Crystal & Symmetry & Case & Functional & Remark & Result \\
\hline
Si(110) with adsorbed H covering the rest of the surface & - & band of the Si-H stretch of SiH bonded to Ge and two Si (one mode per cell) at the reacting site after the step AsH3(g) → AsH2* + H* (at two bonded surface atoms (bare Ge and bare Ge)), 1.3 nm² cell & r2SCAN+rVV10 & the product may have lower forms & vibrational frequency in the harmonic approximation 2148 cm⁻¹; ν$_{anh}$ (Morse estimate) 2068 cm⁻¹; harmonic wavenumber after deuteration (H → D) 1545 cm⁻¹ \\
cubic yttrium oxide & - & complex formed by an Y vacancy and a substitutional N impurity at the O site (VY–NO), charge 0, spin 1, on the Y site with 6 O at a mean 2.28 Å, about C1 symmetry, nucleus: O with 4 Y at 2.29 to 2.31 Å, 3.71 Å from the atom with the most spin & r2SCAN on HSE06 geometries & the sign means little, as η is near 1 & eQV_zz/h at the ¹⁷O nucleus 0.91 MHz \\
amorphous HfO2 on amorphous In2O3 & - & In atom (bonded to 6 O at 2.09 to 2.21 Å; 3.2 Å from the defect's centre; 2.2 Å into the amorphous In2O3 from the interface) at an In vacancy with added 3 H (charge +2; 3.5 Å into the amorphous In2O3 from the interface) in a stack & HSE & one small model of the interface; includes a wider rearrangement of the stack & q_In (IAO, ground state) 1.22 e \\
one Ar atom on free-standing graphene with a divacancy whose 4 rim atoms each carry one H & - & - & r2SCAN+rVV10 & r2SCAN+rVV10 missed its lab check on the few such cases measured & saddle-point energy for passage through the sheet, referenced to the gas phase 6.30 eV; physisorption binding energy E$_{b}$ (negative for a bound state) -0.126 eV; energy barrier E$_{b}$ for crossing the membrane from the physisorption well 6.43 eV \\
reaction of SiH$_{2}$F-SiH$_{3}$ with H$_{2}$O$_{2}$/HCl in water (Si-Si bond oxidation, silicon cluster model) & - & 3 further explicit waters, etchant at 1 mol/L, its parts already together, one-step oxidation & PBE0-D3(BJ)/SMD//B3LYP-D4 & this method missed its lab check & ΔG$_{RC}$ relative to isolated reactants (T = 25 °C) 19.2 kJ/mol; ΔG$_{TS}$ relative to separated reactants, 3 Si-O bond formations, Si-Si scission, O-O scission and transfer of 2 H, 25 °C 84.6 kJ/mol; ΔG(separated reactants → product complex) at 25 °C -496.2 kJ/mol \\
tetragonal Ta$_{4}$N$_{3}$ & I4/mmm & Ag interstitial ($\mathrm{Ag_{i}}$), vacancy-ordered rock-salt structure & r²SCAN & not checked against measurements; the ideal crystal is unstable in this method & dissolution energy of Ag, referenced to bulk Ag 7.01 eV \\
amorphous multicomponent oxide with In, Ga and Zn cations in a mole ratio of 1:4:1 & - & O atom (bonded to 1 In and 2 Ga; 3.55 Å from the defect) at an O vacancy with one H 2.6 Å away (charge -1; as H on metal; the missing O was bonded to 1 In and 2 Ga; the metals nearest to the vacant site are Ga at 1.4 Å, In at 1.9 Å, Ga at 2.1 Å, Zn at 3.1 Å and Ga at 3.4 Å) & HSE06 on r2SCAN geometries & such values missed their lab check; a learned potential made the glass; metals trap two of the electrons, and in HSE06 such forms are almost never as stable as charge +1 & ¹⁷O quadrupole coupling C_Q (eQV_zz/h) 5.60 MHz \\
bare CoSi2(111), ending in a Si-Co-Si trilayer & - & Cl atom (bonded to Mo) of intact adsorbed MoCl5, coverage 0.91 per nm² & PBEsol ΔSCF on r2SCAN+rVV10 geometries & not checked against measurements; at best metastable, as a reacted form is lower; a charge-transfer final state, so the main line may lie higher & Cl 2p3/2 BE shift (after adding the work function of the surface without adsorbates, reference: Cl attached to H in HCl vapor) -4.83 eV \\
the reaction Ir(cod)(Cp)* → Ir(Cp)* + cod* on Ir(211) precovered with 1.6 (Cp) per nm² & - & 1.82 nm² cell, cod: 1,5-cyclooctadiene & r2SCAN+rVV10//rev-vdW-DF2 & the same calculation in rev-vdW-DF2 missed its lab check on clean surfaces' barriers; the barrier may be far too high, as the path may not begin at the reactant's lowest pose; the path may rise further; any barrier to entering the layer is left out; only an estimate, as no saddle converged & E$_{a}$,app (from the gas-phase reactant) -0.63 eV \\
8-formula-unit SrTiO$_{3}$ perovskite supercell with 2 Bi substituted for Sr and 2 Sc for Ti & - & one quasi-random cell, stress-free, space group Cc & r2SCAN+rVV10 & not checked against measurements & ECoN(Sr) 9.6; largest strontium shift from the ideal position 0.23 angstrom; average Ti bond length 1.944 angstrom; minimum Ti bond distance d$_{min}$ 1.841 angstrom; ECoN(Ti) 5.5; largest titanium shift from the ideal position 0.22 angstrom \\
luzonite-type Ga$_{0.75}$Al$_{0.25}$As & - & substitutional Er impurity at the Ga site (ErGa), an ordered alloy, with the pure elements as reservoirs & rev-vdW-DF2 with HSE06 band edges & the guest's 4f shell is frozen; not checked against measurements & ΔH$_{f}$ (E$_{F}$ = E$_{VBM}$ + E$_{g}$/2) -0.10 eV; favoured charge state with the Fermi energy at the middle of the band gap 0.00 e \\
free-standing graphene with a four-atom hole (one C and its three neighbours) & - & in a periodic sheet of 68 atoms & r2SCAN+rVV10 & - & radius of the widest straight channel through the sheet (to the nuclei) 2.25 Å; out-of-plane buckling 0.00 Å; largest displacement of an atom as the defect relaxes 0.43 Å \\
reaction Co(iPr-amd)2* → Co(CH3CH(CH3)NC(CH3)NC(CH3)CH3)(iPr-amd)* + H* on Co/Si-terminated CoSi(100) precovered with 20.5 Co per nm² & - & 1.56 nm² cell, iPr-amd: N,N'-diisopropylacetamidinate & RPBE//rev-vdW-DF2 & may include the slab's own magnetism; may be bound too weakly, as this method favours another spin & transition-state energy relative to the adsorbed reactant 1.00 eV; E$_{a}$,app (from the gas-phase reactant) 0.52 eV; coverage-induced shift of the transition-state energy from its clean-surface value, both relative to the gas phase -0.07 eV \\
hafnon (hafnium silicate) & - & complex formed by a substitutional Ti impurity at the Hf site and antisite Si on the Hf sublattice (TiHf–SiHf), charge -1, spin 1/2, about Cs symmetry & r2SCAN on HSE06 geometries & - & integrated spin density summed over all Hf sites 0.01 electrons; integrated spin density summed over all O sites 0.07 electrons; integrated spin density summed over all Si sites 0.01 electrons; integrated spin density summed over all Ti sites 0.92 electrons \\
polar orthorhombic (Pca21) Hf$_{0.5}$Zr$_{0.5}$O$_{2}$ with Lu on 6.25% of the cation sites and compensating vacancies on 1.56% of the O sites & - & clamped to the polar phase's (001) plane at 0% biaxial strain, in its own lowest orientation, one quasi-random Hf15Zr15Lu2O63 cell & GGA-PBEsol & not checked against measurements & ΔE relative to the polar Pca2_1 film 0.0 meV per formula unit \\
gaseous BCl2(hmds) & - & name: (bis(trimethylsilyl)amino)dichloroborane & r2SCAN-D4//ωB97X-D3(BJ) & not checked against measurements & adiabatic ionisation energy 8.16 eV \\